First-principles data

At the PBEsol level, V(Ga)-mediated Fe(Ga) diffusion in wurtzite GaN (path: the lowest for long-range travel within one plane, charge -3) (remark: a rival form or path lies close; not checked against measurements) shows a pressure derivative of the migration barrier, dE_m/dP of -2.8 Å³.
According to CCSD(T)//ωB97X-D3(BJ), gaseous IrOI2 (name: diiodooxoiridium) (remark: not checked against measurements) has a vertical ionization energy of 8.84 eV and an adiabatic electron affinity (AEA) of 2.83 eV.
At the DD-PBE0 level, O_i defect in amorphous In-Ga-Zn oxide, cation ratio In:Ga:Zn = 5:1:6 (peroxide configuration when the defect charge is 0, one O coordinated by Zn (2.04 Å) and In (2.22 Å), the other by three In (2.36, 2.44, 2.47 Å), Fermi energy at the conduction band edge, referenced to ½O2) (remark: a learned potential made the glass; not checked against measurements, and a related check on crystals missed; one site in one model; includes a lasting rearrangement of the glass) shows an E_form, charge state -2 of -1.38 eV.
According to r²SCAN ΔSCF, an O atom (neighbours Ga at 1.82 Å (which has 4 O), Zn at 1.89 Å (3 O), In at 2.23 Å (6 O); 2.67 Å from the defect) at an O vacancy (charge 0; the missing O was bonded to 1 Ga and 2 Zn; nearest metals Zn at 1.5 Å, Ga at 1.7 Å, Zn at 1.9 Å, Zn at 3.2 Å and Zn at 3.5 Å) in InGaZnO4 (amorphous, quench rate = 3 K/ps) (remark: not checked against measurements; a learned potential made the glass) has an oxygen 1s core-level binding energy minus its mean value in the film without defects of -0.20 eV.
According to harmonic transition-state theory on rev-vdW-DF2, the reaction AlH(CH2CHCH2)* → AlH* + CH2CHCH2* on Al/Rh-terminated RhAl(110) (remark: this method missed its lab check on barriers) has a log₁₀ of the forward rate constant kf (s⁻¹) at 200 °C of 3.1, a log₁₀ of the forward rate constant kf (s⁻¹) at 300 °C of 4.5, a log₁₀ of the forward rate constant kf (s⁻¹) at 400 °C of 5.6 and a log10 of the reverse reaction rate per site in s⁻¹ at unit coverages and 300 °C of 4.8.
According to r²SCAN on r²SCAN+rVV10 geometries, a C atom (bonded to 3 H and O) of intact adsorbed MeOH on bare Si0.5Ge0.5(100), with buckled dimers (p(2×2)) (coverage 0.82 per nm²) (remark: one random arrangement of the alloy) has a Bader atomic charge q(C) in the electronic ground state of 0.33 e.
According to HSE06, Y substituting for B in c-BP (atoms exchanged with reservoirs of the pure elements) (remark: a hybrid suits this metal reservoir poorly; not checked against measurements) has an E_form (EF at midgap) of 5.13 eV, a most stable charge state with the Fermi level at midgap of 0.00 e, an energy of formation for net charge +1 with the electron chemical potential at the VBM of 4.29 eV and an energy of formation for net charge 0 with the electron chemical potential at the VBM of 5.13 eV.
According to scalar-relativistic MP2, a pair of neutral Os and Bi atoms in vacuum (lowest state identified, atoms colliding head-on, vs. initial relative kinetic energy) (remark: not checked against measurements) has an apsis of the collision at 300 eV of 1.053 Å.
At the r²SCAN-D4//PBE0-D3(BJ) level, the gas-phase reaction BCl3(NH2Me) → BCl3 + MeNH2 (remark: this method missed its lab check) shows a bond strength as the dissociation enthalpy at T = 298 K of 122.6 kJ mol⁻¹.
According to r2SCAN, an In atom (bonded to 5 O and 1 H; to 6 O without the defect; 2.05 Å from the defect) at an O vacancy holding one H (charge +1; as H on metal; the missing O was bonded to 3 In and 1 Zn; nearest metals Zn at 1.8 Å, In at 2.2 Å, In at 2.3 Å, In at 2.5 Å and In at 3.6 Å) in amorphous mixed oxide of indium, gallium and zinc in the atomic proportions 5:1:3 (remark: not checked against measurements; a learned potential made the glass; without the cell's charged background, about 0.2 eV higher per unit of positive charge; with the core hole its sign may differ) has a ΔEB(In 1s, initial state) with respect to the pristine-film In average of -0.10 eV and an initial-state In 1s core-level binding energy shift relative to the same atom in the defect-free structure of 0.45 eV.
According to LAK + Boltzmann transport with a constant mean free path, Mn5Si3-type Y5Si3 (geometry optimized at the r²SCAN level) (remark: the same calculation in r2SCAN missed its lab check) has an ordinary RH at 295 K (H ∥ a, low-field limit, negative if electron-like) of -10.3 ×10⁻¹⁰ m³/C, a low-field ordinary RH (295 K, H ∥ c) of -26.4 ×10⁻¹⁰ m³/C and an orientationally averaged weak-field ordinary Hall coefficient at 295 K of -15.7 ×10⁻¹⁰ m³/C.
At the HSE06 ΔSCF level, a Si atom (bonded to 1 H at 1.51 Å and 4 N at 1.78 to 1.89 Å; bonded to the added H; 5.3 Å into the amorphous Si3N4 from the interface at the N face (000-1) of Al0.25Ga0.75N) at interstitial H (charge -1; 4.9 Å into the amorphous Si3N4 from the interface at the metal face (0001) of Al0.25Ga0.75N) in a stack of Si3N4 on the polar faces of Al0.25Ga0.75N (remark: atoms' shifts narrowly missed their lab check; one small model of the interface; the frozen core made Si's shifts 12% too large in test molecules) shows a silicon 2p binding energy minus its average over the interior of the amorphous Si3N4 lacking the defect of -1.17 eV.
At the optB88-vdW//r²SCAN+rVV10 level, the reaction Ru(CO)3(tmm·H)* + H2 → Ru(CO)2(tmm·H)(H2)* + CO on β-Si3N4(0001) with 6.0 OH and 6.0 NH per nm², carrying the product of O-H* + Ru(tmm)(CO)3 → O-Ru(CO)3(tmm·H)* (cell footprint 1.50 nm²) (remark: not checked against measurements; a lower path may exist; the ligand could probably leave far faster unaided; the slab has a lower form) shows a barrier height measured from the adsorbed state of 1.10 eV and a transition-state energy relative to the separated reactants of 0.99 eV.
At the HSE06 level, the C interstitial in alpha-Al2O3 [R-3c] (net spin moment: 0 μB for charge 0, 1 μB for charge -1) (remark: a lower electronic state was found; such barriers missed their lab check, and real ones can be far lower) shows a classical electron capture barrier at charge 0 from the configuration coordinate diagram of 0.44 eV, an electron capture barrier from Marcus theory (initial charge state 0) of 0.31 eV, a classical thermal barrier for hole capture from the 1D configuration-coordinate model, starting charge state -1 of 1.96 eV and a hole capture barrier from Marcus theory (initial charge state -1) of 1.39 eV.
According to scalar-relativistic r²SCAN, an isolated pair of neutral O and Nb atoms (lowest electronic state found, classical scattering by the repulsive part of the potential, by centre-of-mass energy) (remark: not checked against measurements) has a momentum transfer cross-section σmt at a collision energy of 100 eV of 2.50 Å², a momentum transfer cross-section σmt at a collision energy of 300 eV of 1.58 Å², a momentum transfer cross-section σmt at a collision energy of 1000 eV of 0.792 Å² and a momentum transfer cross-section σmt at a collision energy of 3000 eV of 0.355 Å².
According to r²SCAN+rVV10, the reaction H2 → H* + H* (with one H going to the surface's N) on bare cubic TaN(100), distorted (cell footprint 1.54 nm²) (remark: not checked against measurements; a structure isn't fully relaxed; the ideal slab's distortion is peculiar to this cell) has a final-state energy with products adsorbed, relative to reactants at infinite separation of -0.54 eV.
At the PBEsol level, Au [Fm-3m] ([100] tensile deformation with full transverse and shear relaxation) (remark: not checked against measurements; in r2SCAN an instability sets in before the peak) shows an engineering strain corresponding to the ideal tensile strength of 32.5 %.
At the PBEsol level, the solute Si on the (110) surface of Mo [Im-3m] (unreconstructed, with the step along [1-11], on the vicinal (5 4 -1) surface with terraces 11.5 Å wide, one Si per 8.1 Å of step, with Si attached to the step as an adatom) (remark: converged only to about 0.04 eV) shows a work function change relative to the clean surface of 0.09 eV.
At the LDA on r²SCAN+rVV10 geometries level, an unsupported (10-10) nanosheet of 6 cation layers taken from the wurtzite polymorph of ZnO (P6_3mc) (clean surface) (remark: not checked against measurements) shows a γ_surf (mean of both faces) of 1.13 J/m², an energy referenced to the bulk hexagonal wurtzite (P63mc) crystal of 198.1 meV per cation and an absolute value of the vacuum-level discontinuity across the film of 0.01 eV.
According to r²SCAN-D4/SMD//B3LYP-D4, OH⁻ attack on Si(GeH3)2(SiH3)–H (molecular model of SiGe) in water with rupture of the Si–H bond (with 3 extra explicit water molecules and 1 M etchant, via an associative route) (remark: this method missed its lab check) has a ΔGRC relative to isolated reactants (T = 25 °C) of 32.7 kJ mol⁻¹, a Gibbs free energy change at 25 °C from the separated reactants to transition state 1 (Si-O bond-forming step) of 52.5 kJ mol⁻¹, a ΔG for forming the first intermediate, an adduct, from the separate reactants at 25 °C of 29.6 kJ mol⁻¹, a ΔG of TS2 vs. separated reactants (Si–H cleavage, 25 °C) of 72.3 kJ mol⁻¹, a free energy of intermediate 2, with the bond cleaved and a new group on the centre, relative to the isolated reactants at 25 °C of 49.1 kJ mol⁻¹ and a ΔG(separated reactants → product complex) at 25 °C of -60.2 kJ mol⁻¹.
According to r²SCAN ΔSCF on r²SCAN+rVV10 geometries, an I atom (in HfI2; bonded to Hf, and to Hf of the surface; accepting an H bond from O) of the adsorbed product of the step O-H* + O-HfI3* → (O)2HfI2* + HI (earlier: HfI4 binds at O-H and loses I as HI) on hydroxylated monoclinic HfO2(-111) surface (2.3 terminal OH/nm², 2.3 bridging OH/nm²) (surface concentration Γ = 0.76 nm⁻²) (remark: its lab check passed, but had no case like this; the product may have lower forms) has an I 3d5/2 binding energy (referenced to the vacuum level of the adsorbate-free surface, calibrated to one measured line) of 624.06 eV.
At the PBEsol level, B at the Mo(110)/Si-terminated 3C-SiC(111) coincidence interface (solute coverage 1 atom per 0.84 nm², 6:5 coincidence cell, 19.5° rotation, SiC strained 2.3% and 0.2%) (remark: the same calculation in r2SCAN missed its lab check; an idealized interface, with no sites tried inside the SiC; includes a transfer of charge that parted faces wouldn't have) shows a solute-induced change in the work of separation per solute atom in the Rice-Wang model, solute on the SiC side after fracture (negative = embrittling) of -0.46 eV.
According to PBEsol ΔSCF on r²SCAN+rVV10 geometries, a Ge atom (bonded to 4 H, and to 2 Si and 2 Ti of the surface) of intact adsorbed GeH4 on bare C54-phase TiSi2(001) (surface concentration Γ = 0.64 nm⁻²) (remark: its lab check passed, but had no case like this; the thin slab distorts; the surface is metastable, as it has a lower form; partly dissociated, with a bond stretched by over 18%; a 3p hole stands in for the 3d one; at best metastable, as a reacted form is lower) has a Ge 3d5/2 core-level binding energy relative to EF (calibrated against one experimental peak) of 29.91 eV.
According to PBEsol, an epitaxial Mo film lattice-matched in plane to bare cubic TaN(100) (remark: the same calculation in r2SCAN+rVV10 missed its lab check on wetting; depends on the slab's thickness, as the crystal is unstable; includes a change of the substrate itself; a soft, vacancy-free slab, unlike the real crystal; the slab's layers can slide, which moves energies by 0.2 eV) has an energy per atom to add ML 2, referenced to strain-free bulk metal of -0.39 eV.
At the RPBE level, Ta diffusion in bulk hcp Ru (remark: the same calculation in r2SCAN missed its lab check) shows an Arrhenius activation energy for diffusion, including any point-defect formation term of 4.74 eV.
At the r²SCAN on HSE06 geometries level, Mg on Si's site next to a vacancy of C in 4H-SiC [P63mc] (4H polytype, charge +1, spin 1/2, on the hexagonal site of Si and the quasi-cubic site of C, about C1 symmetry, nucleus: C with 3 Si at 1.85 to 1.86 Å and 1 Mg at 2.21 Å, with the most spin) shows a ∫(ρ↑ − ρ↓) dV over the atom's Voronoi cell of 0.493 electrons.
According to r²SCAN+rVV10, the reaction O-H* + AlMe2Cl → O-AlMeCl* + CH4 (first ligand exchange) on amorphous Ta2O5 with 4.7 OH per nm² (1.27 nm² cell) (remark: one patch of a glass that a learned potential made) has a transition-state interatomic distance of the H–C bond made in the reaction of 1.43 Å, a transition-state interatomic distance of the Al–O bond made in the reaction of 1.81 Å, a d(O–H) at the TS (bond cleaved) of 1.22 Å, a d(Al–C) at the TS (bond cleaved) of 2.09 Å and a lower bound on the imaginary vibrational wavenumber of the transition state of 1012 cm-1.
At the r²SCAN with HSE06 band edges level, the Ru interstitial in diamond cubic Si [Fd-3m] (atoms exchanged with reservoirs of the pure elements) (remark: a lower state may be missing; not checked against measurements) shows an E_form (EF at midgap) of 1.55 eV and a most stable charge state with the Fermi level at midgap of 0.00 e.
According to PBEsol on HSE06 geometries, a substitutional B dopant next to a single vacancy in C [Fd-3m] (charge 0, spin 1/2, about Cs symmetry, nucleus: C with 4 C at 1.50 to 1.56 Å, 1.5 Å from the atom with the most spin, mean of 2 alike) (remark: may be spin-contaminated) has an A_iso(¹³C) of -10.5 MHz, a dipolar part of the ¹³C hyperfine interaction, (A∥ − A_iso)/2 of 1.01 MHz and a ∫(ρ↑ − ρ↓) dV over the atom's Voronoi cell of 0.001 electrons.
According to rev-vdW-DF2//r²SCAN+rVV10, the reaction Sn (second layer) + Si (top layer) → Sn (top layer) + Si (second layer) (direct exchange between the top two layers; the two bonded atoms swap places directly, with no adatom or vacancy to help) on H-covered Si(001)-2×1, strained by +3.0% in its plane (2.51 nm² cell) (remark: not checked against measurements) has a reaction energy (negative = exothermic) of 0.14 eV.
At the PBE0-D3(BJ)//ωB97X-D3(BJ) level, the gas-phase dissociative electron attachment e⁻ + SiF(OSiH3) → SiF⁻ + SiH3O (remark: not checked against measurements) shows a minimum energy thermochemically required for the reaction at 0 K of 4.51 eV.
At the r2SCAN level, W [Im-3m] ([221] tensile deformation with full transverse and shear relaxation) shows a ΔV/V0 at 15% tensile strain of 6.5 %, a ΔV/V0 at 17.5% tensile strain of 7.7 %, a ΔV/V0 at 20% tensile strain of 8.9 %, a ΔV/V0 at 22.5% tensile strain of 10.1 %, a ΔV/V0 at 25% tensile strain of 11.3 % and a ΔV/V0 at 27.5% tensile strain of 12.2 %.